{"compound": "LiIrIn2", "space_group": "Fm-3m", "method": "DFT (PBEsol)", "ω_log [meV]": 10.1, "London penetration depth λL in the clean limit [nm]": 33, "clean-limit coherence length [nm]": 6926, "λ × mean-squared phonon energy [meV²]": 89}
{"compound": "CaNiAsH₂", "space_group": "P-6m2, no. 187", "method": "DFT (PBEsol)", "ω_log [meV]": 25.8, "London penetration depth λL in the clean limit [nm]": 52, "clean-limit coherence length [nm]": 2683, "λ × mean-squared phonon energy [meV²]": 1445}
{"compound": "Nb₆CuGe", "space_group": "Pm-3, no. 200", "method": "DFT (PBEsol)", "ω_log [meV]": 10.4, "London penetration depth λL in the clean limit [nm]": 104, "clean-limit coherence length [nm]": 3, "superconducting gap anisotropy on the Fermi surface [%]": 37, "λ × mean-squared phonon energy [meV²]": 489}
{"compound": "LuPd₂CdSb₂", "space_group": "P-4m2, no. 115", "method": "DFT (PBEsol)", "ω_log [meV]": 11.4, "λ × mean-squared phonon energy [meV²]": 45}
{"compound": "copper ditelluride", "space_group": "Pnnm, no. 58", "method": "DFT (PBEsol)", "ω_log [meV]": 8.0, "London penetration depth λL in the clean limit [nm]": 53, "clean-limit coherence length [nm]": 348, "superconducting gap anisotropy on the Fermi surface [%]": 60, "λ × mean-squared phonon energy [meV²]": 66}
{"compound": "NaGa2Ge2", "space_group": "I4/mmm", "method": "DFT (PBEsol)", "ω_log [meV]": 8.4, "London penetration depth λL in the clean limit [nm]": 45, "clean-limit coherence length [nm]": 261, "superconducting gap anisotropy on the Fermi surface [%]": 34, "λ × mean-squared phonon energy [meV²]": 127}
{"compound": "Nb₂Be", "space_group": "I4/mcm, no. 140", "method": "DFT (PBEsol)", "ω_log [meV]": 18.0, "London penetration depth λL in the clean limit [nm]": 57, "clean-limit coherence length [nm]": 113, "superconducting gap anisotropy on the Fermi surface [%]": 53, "λ × mean-squared phonon energy [meV²]": 351}
{"compound": "LuRhH3", "space_group": "Pm-3m", "method": "DFT (PBEsol)", "ω_log [meV]": 19.7, "London penetration depth λL in the clean limit [nm]": 44, "clean-limit coherence length [nm]": 103, "superconducting gap anisotropy on the Fermi surface [%]": 17, "λ × mean-squared phonon energy [meV²]": 1477}
{"compound": "Li₂IrAl", "space_group": "F-43m, no. 216", "method": "DFT (PBEsol)", "ω_log [meV]": 17.9, "λ × mean-squared phonon energy [meV²]": 217}
{"compound": "CuCdSb", "space_group": "F-43m", "method": "DFT (PBEsol)", "ω_log [meV]": 10.1, "λ × mean-squared phonon energy [meV²]": 50}
{"compound": "TcBe₂", "space_group": "Fd-3m, no. 227", "method": "DFT (PBEsol)", "ω_log [meV]": 28.1, "London penetration depth λL in the clean limit [nm]": 40, "clean-limit coherence length [nm]": 407, "superconducting gap anisotropy on the Fermi surface [%]": 29, "λ × mean-squared phonon energy [meV²]": 566}
{"compound": "La2Ga2Te", "space_group": "P63/mmc", "method": "DFT (PBEsol)", "ω_log [meV]": 13.8, "λ × mean-squared phonon energy [meV²]": 34}
{"compound": "rock-salt tantalum carbide", "method": "DFT (PBEsol)", "ω_log [meV]": 22.9, "London penetration depth λL in the clean limit [nm]": 31, "clean-limit coherence length [nm]": 98, "superconducting gap anisotropy on the Fermi surface [%]": 25, "λ × mean-squared phonon energy [meV²]": 1187}
{"compound": "L12 Pd₃Au", "space_group": "Pm-3m, no. 221", "method": "DFT (PBEsol)", "ω_log [meV]": 12.6, "λ × mean-squared phonon energy [meV²]": 54}
{"compound": "Zr₂NbMoC₄", "space_group": "P-6m2, no. 187", "method": "DFT (PBEsol)", "ω_log [meV]": 36.5, "London penetration depth λL in the clean limit [nm]": 94, "clean-limit coherence length [nm]": 22, "superconducting gap anisotropy on the Fermi surface [%]": 50, "λ × mean-squared phonon energy [meV²]": 1661}
{"compound": "Zr₂Ta₅In", "space_group": "P4/mmm, no. 123", "method": "DFT (PBEsol)", "ω_log [meV]": 11.7, "London penetration depth λL in the clean limit [nm]": 54, "clean-limit coherence length [nm]": 31, "superconducting gap anisotropy on the Fermi surface [%]": 37, "λ × mean-squared phonon energy [meV²]": 190}
{"compound": "Nb5Bi2", "space_group": "I4/mmm", "method": "DFT (PBEsol)", "ω_log [meV]": 12.8, "London penetration depth λL in the clean limit [nm]": 58, "clean-limit coherence length [nm]": 173, "superconducting gap anisotropy on the Fermi surface [%]": 74, "λ × mean-squared phonon energy [meV²]": 178}
{"compound": "NbBeGa2", "space_group": "I4/mmm", "method": "DFT (r2SCAN)", "ω_log [meV]": 18.2, "λep⟨(ħω)²⟩ with the r²SCAN functional [meV²]": 182}
{"compound": "Sr₂PtGa", "space_group": "R3m, no. 160", "method": "DFT (PBEsol)", "ω_log [meV]": 8.2, "London penetration depth λL in the clean limit [nm]": 57, "clean-limit coherence length [nm]": 4906, "λ × mean-squared phonon energy [meV²]": 48}
{"compound": "Zr₂Te", "space_group": "P4/nmm, no. 129", "method": "DFT (PBEsol)", "ω_log [meV]": 14.3, "λ × mean-squared phonon energy [meV²]": 58}
{"compound": "ScMg₂", "space_group": "I4/mmm, no. 139", "method": "DFT (PBEsol)", "ω_log [meV]": 18.3, "λ × mean-squared phonon energy [meV²]": 123}
{"compound": "LaIrP", "space_group": "I4₁md, no. 109", "method": "DFT (PBEsol)", "ω_log [meV]": 12.0, "London penetration depth λL in the clean limit [nm]": 87, "clean-limit coherence length [nm]": 44, "superconducting gap anisotropy on the Fermi surface [%]": 37, "λ × mean-squared phonon energy [meV²]": 240}
{"compound": "LaSb3", "space_group": "Pm-3m", "method": "DFT (PBEsol)", "ω_log [meV]": 6.4, "London penetration depth λL in the clean limit [nm]": 39, "clean-limit coherence length [nm]": 122, "superconducting gap anisotropy on the Fermi surface [%]": 24, "λ × mean-squared phonon energy [meV²]": 73}
{"compound": "Ti₃RhH₄", "space_group": "P4/mmm, no. 123", "method": "DFT (PBEsol)", "ω_log [meV]": 21.8, "London penetration depth λL in the clean limit [nm]": 79, "clean-limit coherence length [nm]": 377, "superconducting gap anisotropy on the Fermi surface [%]": 99, "λ × mean-squared phonon energy [meV²]": 961}